r2SCAN predicts that TlBa$_7$(BO$_3$)$_6$ in R$\bar{3}$ has a nearest neighbours (B–O) of 1.37 Å, a nearest neighbours (Tl–O) of 2.28 Å and a nearest neighbours (Ba–O) of 2.67 Å.
r2SCAN predicts that K$_4$ReO$_5$ in I4 has a nearest neighbours (Re–O) of 1.76 Å and a nearest neighbours (K–O) of 2.61 Å.
r2SCAN+rVV10 predicts that C$_{11}$H$_{14}$Cl$_2$O in P2$_1$ has a nearest neighbours (C–H) of 1.08 Å, a nearest neighbours (C–O) of 1.23 Å, a nearest neighbours (C–C) of 1.35 Å and a nearest neighbours (C–Cl) of 1.77 Å.
r2SCAN predicts that Ce$_2$Th$_3$PuP$_6$ in C2/m has a nearest neighbours (Th–P) of 2.92 Å, a nearest neighbours (Pu–P) of 2.93 Å and a nearest neighbours (Ce–P) of 2.95 Å.
r2SCAN gives Ba2Zn3 in Cmcm a nearest neighbours (Zn–Zn) of 2.68 Å and a nearest neighbours (Ba–Zn) of 3.43 Å.
r2SCAN predicts that Ti$_2$VRu in P4/mmm has a nearest neighbours (Ti–Ru) of 2.70 Å and a nearest neighbours (Ti–V) of 2.70 Å.
r2SCAN gives Nb$_2$Mn$_3$Ir in P6$_3$/mmc a nearest neighbours (Mn–Mn) of 2.43 Å, a nearest neighbours (Mn–Ir) of 2.54 Å and a nearest neighbours (Nb–Mn) of 2.93 Å.
r2SCAN gives La$_2$MgAg$_3$Sn$_4$ in P$\bar{4}$m2 a nearest neighbours (Ag–Sn) of 2.66 Å, a nearest neighbours (Mg–Sn) of 2.85 Å and a nearest neighbours (La–Sn) of 3.49 Å.
r2SCAN+rVV10 predicts that C$_{11}$H$_{13}$N$_5$NiOS$_4$ in P2$_1$ has a nearest neighbours (N–H) of 1.05 Å, a nearest neighbours (C–H) of 1.08 Å, a nearest neighbours (C–O) of 1.24 Å, a nearest neighbours (C–N) of 1.33 Å, a nearest neighbours (C–S) of 1.70 Å and a nearest neighbours (Ni–S) of 2.15 Å.
r2SCAN+rVV10 gives CsHICl in Pm a nearest neighbours (H–Cl) of 1.39 Å, a nearest neighbours (H–I) of 2.16 Å and a nearest neighbours (Cs–Cl) of 3.62 Å.
r2SCAN gives CaHf$_4$Ir$_5$ in P4/mmm a nearest neighbours (Hf–Ir) of 2.70 Å and a nearest neighbours (Ca–Ir) of 3.16 Å.
r2SCAN+rVV10 gives Fr$_2$CuAsCl$_6$ in Fm$\bar{3}$m a nearest neighbours (Cu–Cl) of 2.52 Å, a nearest neighbours (As–Cl) of 2.55 Å and a nearest neighbours (Fr–Cl) of 3.59 Å.
r2SCAN gives Hf$_2$TiNbO in P4/mmm a nearest neighbours (Ti–O) of 2.02 Å, a nearest neighbours (Hf–O) of 2.25 Å and a nearest neighbours (Hf–Nb) of 3.03 Å.
r2SCAN gives Er(ClO$_4$)$_3$·H$_2$O in P$\bar{1}$ a nearest neighbours (H–O) of 0.97 Å, a nearest neighbours (Cl–O) of 1.41 Å and a nearest neighbours (Er–O) of 2.26 Å.
r2SCAN predicts that BaAgSn$_2$ in Cmcm has a nearest neighbours (Ag–Sn) of 2.76 Å and a nearest neighbours (Ba–Ag) of 3.67 Å.
r2SCAN predicts that MgZrInGa in Pmmm has a nearest neighbours (Mg–In) of 2.99 Å and a nearest neighbours (Zr–Ga) of 2.99 Å.